A Li atom occupying a Si lattice site in 4H-SiC (4H, Si(k) site, neutral charge state, 3 unpaired electrons, direction-averaged) was studied in PBEsol (partly with r2SCAN force constants) + T-matrix and Boltzmann transport (remark: the same calculation in r2SCAN missed its lab check; leaves out scattering by the defect's spin or reorientation; the change in the bonds probably reaches beyond the atoms calculated; rough, as it's largely extrapolated to long waves; from a small supercell, whose images affect the defect strongly), where its lattice thermal conductivity at room temperature for a defect concentration of 1 × 10²¹ cm⁻³ equals 64.4 W/(m·K).
Mg in an interstitial position in zinc-blende InP (charge state +2, free-carrier scattering neglected, defect concentration 1 × 10²⁰ cm⁻³) was studied in r2SCAN + T-matrix and Boltzmann transport (remark: this method missed its lab check on dopants that give free carriers; the defect's scattering is probably a little low), where its LTC at room temperature with the defect modelled as massless and altering only the interatomic force constants equals 31.9 W/(m·K).
Within r2SCAN + T-matrix and Boltzmann transport, a Fe atom occupying a Ga lattice site in zinc-blende GaAs [F-43m] (defect conc. 1E20/cm³, zero charge, 5 unpaired e⁻) (remark: this method missed its lab check; leaves out scattering by the defect's spin or reorientation; the change in the bonds probably reaches beyond the atoms calculated) is found to have a lattice thermal conductivity κ_L at room temperature for a boundary mean free path of 20 nm of 6.68 W/(m·K), a lattice thermal conductivity κ_L at room temperature for a boundary mean free path of 100 nm of 14.5 W/(m·K) and a lattice thermal conductivity κ_L at room temperature for a boundary mean free path of 1000 nm of 26.3 W/(m·K).
Within PBEsol (partly with r2SCAN force constants) + T-matrix and Boltzmann transport, a S atom occupying a N lattice site in c-BN (charge state +1, free-carrier scattering neglected, defect concentration 1 × 10²⁰ cm⁻³) (remark: the same calculation in r2SCAN missed its lab check on dopants that give free carriers) is found to have a LTC at room temperature with the defect modelled solely by its mass difference ΔM of 556 W/(m·K).
Within HSE06 (partly with r2SCAN force constants) + T-matrix and Boltzmann transport, H in an interstitial position in rutile SnO₂ [P4₂/mnm] (defects of charge +1 at 1×10²⁰ cm⁻³, no scattering by free electrons or holes, mean over crystal directions) (remark: the same calculation in r2SCAN missed its lab check on dopants that give free carriers; the defect's scattering is probably a little low) is found to have a LTC at room temperature with the defect modelled as massless and altering only the interatomic force constants of 42.7 W/(m·K).
Pt on Al's site in wurtzite AlN [P63mc] (charge -3, Pt relaxed off the site, no free-carrier scattering, 1e20 defects/cm³, averaged over directions) was studied in PBEsol (partly with r2SCAN force constants) + T-matrix and Boltzmann transport (remark: the same calculation in r2SCAN missed its lab check on dopants that give free carriers; the defect's scattering is probably a little low), where its lattice thermal conductivity κ_L at room temperature including only the force-constant perturbation of the defect equals 112 W/(m·K).
A Ti atom occupying an Al lattice site in zinc-blende AlAs (charge state +1, free-carrier scattering neglected, defect concentration 1 × 10²⁰ cm⁻³) was studied in HSE06 (partly with r2SCAN force constants) + T-matrix and Boltzmann transport (remark: the same calculation in r2SCAN missed its lab check on dopants that give free carriers; the defect's scattering is probably a little low), where its lattice thermal conductivity κ_L at room temperature for a boundary mean free path of 20 nm equals 7.40 W/(m·K), its lattice thermal conductivity κ_L at room temperature for a boundary mean free path of 100 nm equals 16.1 W/(m·K) and its lattice thermal conductivity κ_L at room temperature for a boundary mean free path of 1000 nm equals 29.9 W/(m·K).
An Y atom occupying a B lattice site in cubic BAs (neutral, Y relaxed off-center, resembling a vacancy-interstitial pair) was studied in HSE06 (partly with r2SCAN force constants) + T-matrix and Boltzmann transport (remark: the same calculation in r2SCAN missed its lab check; rough, as it's largely extrapolated to long waves; from a small supercell, whose images affect the defect strongly), where its lattice thermal conductivity at room temperature for a defect concentration of 1 × 10²¹ cm⁻³ equals 32.7 W/(m·K).
Within HSE06 (partly with r2SCAN force constants) + T-matrix and Boltzmann transport, Nb on Ga's site in beta-Ga2O3 [C2/m] (octahedral Ga site, charge +2, no free-carrier scattering, averaged over directions) (remark: the same calculation in r2SCAN missed its lab check on dopants that give free carriers; the defect's scattering is probably a little low) is found to have a κ_lat(300 K) at a defect concentration of 1×10¹⁷ cm⁻³ of 16.2 W/(m·K), a lattice thermal conductivity at room temperature for a defect concentration of 1 × 10¹⁸ cm⁻³ of 16.2 W/(m·K), a phonon thermal conductivity at room temperature and a defect density of 1 × 10¹⁹ cm⁻³ of 15.8 W/(m·K), a lattice contribution to the thermal conductivity at room temperature with 1 × 10²⁰ defects per cm³ of 13.5 W/(m·K) and a lattice thermal conductivity at room temperature for a defect concentration of 1 × 10²¹ cm⁻³ of 7.78 W/(m·K).
Within r2SCAN + T-matrix and Boltzmann transport, a substitutional Sn atom in cubic diamond (C) (uncharged) (remark: this method missed its lab check) is found to have a κ_lat(300 K) at a defect concentration of 1×10¹⁷ cm⁻³ of 2310 W/(m·K), a lattice thermal conductivity at room temperature for a defect concentration of 1 × 10¹⁸ cm⁻³ of 2130 W/(m·K), a phonon thermal conductivity at room temperature and a defect density of 1 × 10¹⁹ cm⁻³ of 1430 W/(m·K) and a lattice contribution to the thermal conductivity at room temperature with 1 × 10²⁰ defects per cm³ of 456 W/(m·K).
Within HSE06 (partly with r2SCAN force constants) + T-matrix and Boltzmann transport, interstitial As in diamond cubic Si [Fd-3m] (charge +1, no free-carrier scattering) (remark: the same calculation in r2SCAN missed its lab check on dopants that give free carriers; from a small supercell, whose images affect the defect strongly) is found to have a κ_lat(300 K) at a defect concentration of 1×10¹⁷ cm⁻³ of 173 W/(m·K), a lattice thermal conductivity at room temperature for a defect concentration of 1 × 10¹⁸ cm⁻³ of 165 W/(m·K), a phonon thermal conductivity at room temperature and a defect density of 1 × 10¹⁹ cm⁻³ of 127 W/(m·K) and a lattice contribution to the thermal conductivity at room temperature with 1 × 10²⁰ defects per cm³ of 63.4 W/(m·K).
W in an interstitial position in zinc-blende Ge₀.₅Si₀.₅ (ordered structure, neutral charge state, defect concentration 1×10²⁰ cm⁻³) was studied in r2SCAN + T-matrix and Boltzmann transport (remark: this method missed its lab check; the real, disordered material conducts heat much less well), where its lattice thermal conductivity κ_L at room temperature for a boundary mean free path of 20 nm equals 6.33 W/(m·K), its lattice thermal conductivity κ_L at room temperature for a boundary mean free path of 100 nm equals 11.0 W/(m·K) and its lattice thermal conductivity κ_L at room temperature for a boundary mean free path of 1000 nm equals 18.0 W/(m·K).
Within PBEsol (partly with r2SCAN force constants) + T-matrix and Boltzmann transport, a Sn atom occupying an Al lattice site in zinc-blende AlP (charge state +1, free-carrier scattering neglected) (remark: the same calculation in r2SCAN missed its lab check on dopants that give free carriers; the defect's scattering is probably a little low) is found to have a κ_lat(300 K) at a defect concentration of 1×10¹⁷ cm⁻³ of 82.2 W/(m·K), a lattice thermal conductivity at room temperature for a defect concentration of 1 × 10¹⁸ cm⁻³ of 78.9 W/(m·K), a phonon thermal conductivity at room temperature and a defect density of 1 × 10¹⁹ cm⁻³ of 64.9 W/(m·K), a lattice contribution to the thermal conductivity at room temperature with 1 × 10²⁰ defects per cm³ of 39.1 W/(m·K) and a lattice thermal conductivity at room temperature for a defect concentration of 1 × 10²¹ cm⁻³ of 14.5 W/(m·K).
Within PBEsol (partly with r2SCAN force constants) + T-matrix and Boltzmann transport, a B atom occupying a Zn lattice site in zinc-blende ZnSe (charge state +1, free-carrier scattering neglected) (remark: the same calculation in r2SCAN missed its lab check on dopants that give free carriers; the defect's scattering is probably a little low) is found to have a κ_lat(300 K) at a defect concentration of 1×10¹⁷ cm⁻³ of 18.1 W/(m·K), a lattice thermal conductivity at room temperature for a defect concentration of 1 × 10¹⁸ cm⁻³ of 18.1 W/(m·K), a phonon thermal conductivity at room temperature and a defect density of 1 × 10¹⁹ cm⁻³ of 17.6 W/(m·K), a lattice contribution to the thermal conductivity at room temperature with 1 × 10²⁰ defects per cm³ of 14.7 W/(m·K) and a lattice thermal conductivity at room temperature for a defect concentration of 1 × 10²¹ cm⁻³ of 8.16 W/(m·K).
An Al atom occupying a Zn lattice site in wurtzite ZnO [P6₃mc] (defects of charge +1 at 1×10²⁰ cm⁻³, no scattering by free electrons or holes, mean over crystal directions) was studied in HSE06 (partly with r2SCAN force constants) + T-matrix and Boltzmann transport (remark: the same calculation in r2SCAN missed its lab check on dopants that give free carriers), where its LTC at room temperature with the defect modelled solely by its mass difference ΔM equals 50.1 W/(m·K).
Within r2SCAN + T-matrix and Boltzmann transport, a Nb atom occupying an Al lattice site in corundum (Al₂O₃) (defect density 1e20 cm-3, -1 charge state, 3 unpaired spins, electron-phonon scattering not included) (remark: this method missed its lab check on dopants that give free carriers; the defect's scattering is probably a little low; leaves out scattering by the defect's spin or reorientation) is found to have a lattice thermal conductivity perpendicular to the c axis at room temperature of 28.1 W/(m·K) and a κ_L ∥ c at room temperature of 28.6 W/(m·K).